Q: What does HSE03 give for a Gd_Mo center in α-molybdenum diboride (1 of 8 replaced)?
A: The electronic density of states near the Fermi level (within about 0.4 eV) is 0.375 states/eV per atom, the DOS spin polarization near EF is -1.30 %, the net spin magnetization integrated over the cell is 6.452 μB and the maximum local spin moment is 6.946 μB.

Task: estimate the HSE12s result for a V_S^0 center (next to 4 Ni) in nickel silver sulfide (Ni6AgS8) (R-3) (calculated in a cell of 30 atoms).
Answer: electronic density of states near the Fermi level (within about 0.4 eV) 0.326 states/eV per atom

Task: estimate the GFN1-xTB (tight binding) result for a neutral S vacancy (site 1 of 3) in NbW3S3Se5 (P3m1) (36-atom cell) (remark: doubtful: it relaxed to a cell whose proportions differ from the given one's by over 8%).
Answer: electronic density of states near the Fermi level (within about 0.4 eV) 0.370 states/eV per atom

Task: estimate the r²SCAN result for a V_Ti^0 center (site 1 of 2) in niobium titanium carbide (Nb2Ti3C5) (R-3m) (calculated in a cell of 40 atoms) (remark: doubtful: the cell's symmetry or starting geometry may have kept it from a lower structure).
Answer: electronic density of states near the Fermi level (within about 0.4 eV) 0.260 states/eV per atom

Q: What does r²SCAN give for WO2 (P21/c)?
A: The electronic density of states near the Fermi level (within about 0.4 eV) is 0.150 states/eV per atom.

Task: estimate the r²SCAN result for a Cd_Fe center in CuAl2-type iron hemiboride (1 of 16 replaced).
Answer: electronic density of states near the Fermi level (within about 0.4 eV) 0.438 states/eV per atom, DOS spin polarization near EF -43.81 %, net spin magnetization integrated over the cell 34.4 μB and maximum local spin moment 2.616 μB

Q: What does r2SCAN-L give for a Zn_Al center (next to 6 Al, 2 Mo, 2 Rh and 2 W) in WMoRhAl5 intermetallic (P4/mmm) (1 of 20 replaced)?
A: The electronic density of states near the Fermi level (within about 0.4 eV) is 0.647 states/eV per atom.

Task: estimate the HSE result for barium silver aluminum germanide (BaAgAlGe2) (I-4m2).
Answer: electronic density of states near the Fermi level (within about 0.4 eV) 0.239 states/eV per atom

Task: estimate the r2SCAN-L result for Pt3Al (Pm-3m).
Answer: electronic density of states near the Fermi level (within about 0.4 eV) 0.631 states/eV per atom

Q: What does HSE12s give for an Ir_Pt center (next to 12 Pt) in RhPt4 intermetallic (R-3m) (1 of 28 replaced)?
A: The electronic density of states near the Fermi level (within about 0.4 eV) is 1.100 states/eV per atom.

Task: estimate the GGA-PBEsol result for a H_i^0 center in hafnium zirconium titanium nitride (HfZrTi2N4) (R-3m) (calculated in a cell of 32 atoms).
Answer: electronic density of states near the Fermi level (within about 0.4 eV) 0.371 states/eV per atom

Task: estimate the MS0 result for a neutral Mg-on-Sn antisite in MgPt6Sn (P4/mmm) (32-atom cell).
Answer: electronic density of states near the Fermi level (within about 0.4 eV) 0.619 states/eV per atom